Task: estimate the CCSD(T)//ωB97X-D3(BJ) result for the gas-phase dissociative ionization e⁻ + Mg(SiMe3)Cl → Mg(SiMe3) + Cl⁺ + 2 e⁻ (remark: not checked against measurements).
Answer: E_th (thermochemical, 0 K) 17.81 eV

Task: estimate the HSE06-D3(BJ)//r2SCAN+rVV10 result for the reaction SiH3* → SiH2* + H* (decomposition of an adsorbed fragment; the group's H moves to a surface Si atom that is three or more bonds from its site, and its Si atom bonds to a surface Si atom that is two bonds from its site) at the two atoms of one dimer (Si-SiH3 and Si-H) on otherwise clean Si(001)-2×1 (2.36 nm² cell) (remark: r2SCAN+rVV10 missed its lab check on barriers; a bare dimer is flat rather than buckled in some state; a spin crossing wasn't calculated).
Answer: activation energy barrier (E_a) 0.94 eV

Task: estimate the r2SCAN+rVV10 result for the reaction O-H* + O-SnI3* → (O)2SnI2* + HI (later ligand exchange; following O-H* + SnI4 → O-SnI3* + HI; the grafted Sn is bonded to one O of the surface) on amorphous SiO2 with 4.1 OH per nm² (1.45 nm² cell) (remark: not checked against measurements; one patch of a glass that a learned potential made).
Answer: energy of the separated products relative to the initial state 1.42 eV, energy change to the adsorbed products, before desorption 1.08 eV and ΔE for desorption of the volatile product 0.35 eV

Q: What does ωB97M-V/SMD//B3LYP-D4 give for the first transition state (TS1) along the pathway by which HCl breaks the Al–N bond of Al(OH)F(H2O)-NHAl(OH)2(H2O) (a cluster representing AlN) in water (3 further explicit waters, etchant at 1 mol/L, its parts already together, a path on which the metal first binds the new group; at this point: Al-Cl forms)?
A: The Al-N WBO (bond to leaving group) is 0.46, the intrinsic atomic orbital (IAO) charge on the Al center is 1.50 e, the IAO partial charge of the leaving nitrogen atom is -1.06 e and the WBI(Al–Cl, forming) is 0.20.

Task: estimate the r2SCAN on r2SCAN+rVV10 geometries result for an O atom (in O3Ru; bonded to Ru, and to Si of the surface) of reacted RuO4 (split into ORu (on Ge and Si), 2 × O (on Ge and Si) and O (on Si)) on bare Si0.5Ge0.5(100), with buckled dimers (p(2×2)) (coverage 0.82 per nm²) (remark: one random arrangement of the alloy; other products may be lower).
Answer: initial-state Bader charge of O (no core hole) -1.31 e, final-state Bader charge of O, including the core-hole charge -0.82 e and Bader electrons gained by the adsorbate upon core-hole creation (overestimates the charge transfer) 0.58

Task: estimate the RPBE ΔSCF on r2SCAN+rVV10 geometries result for a C atom (in C6H18HfN3; bonded to 3 H and N; C-N 1.47 Å; one of 5 alike) of the adsorbed product of the step Hf(NMe2)4 → Hf(NMe2)3* + NMe2* on bare (111)-oriented iridium surface (coverage 0.98 × 10¹⁴ cm⁻²) (remark: not checked against measurements; the product may have lower forms).
Answer: core-level C 1s binding-energy shift (relative to C bonded to 3 H and N in gaseous Hf(NMe2)4, a mean over 8 such atoms, after adding the adsorbate-free surface's work function) -0.21 eV

Q: What does r2SCAN+rVV10 + harmonic transition-state theory on rescaled rev-vdW-DF2 geometries and vibrations give for P out-diffusion at the Si/Ti-terminated Ti5Si3(0001) surface (2.1 P atoms/nm², from the most stable subsurface site within 2.15 Å of the surface to the most stable surface site) (remark: not checked against measurements; the slab may have a lower magnetic state)?
A: The decimal logarithm of the rate constant k in reciprocal seconds at 200 °C is -18.0, the decimal logarithm of the rate constant k in reciprocal seconds at 300 °C is -12.6 and the decimal logarithm of the rate constant k in reciprocal seconds at 400 °C is -8.8.

Q: What does r2SCAN ΔSCF give for an Al-site vacancy neighboring Te at the As position (V_{Al}–Te_{As}) in zinc-blende AlAs in F-43m, cubic (charge -2, atom: As with 3 Al at 2.40 to 2.41 Å, 2.3 Å from the defect) (remark: such values missed their lab check; one k-point can split like atoms by about 0.3 eV)?
A: The As 3d XPS chemical shift relative to the defect-free host is -1.48 eV, the initial-state component of the arsenic 3d XPS chemical shift, referenced to the defect-free host is -1.44 eV and the final-state contribution to the As 3d core-level shift relative to the perfect crystal is -0.04 eV.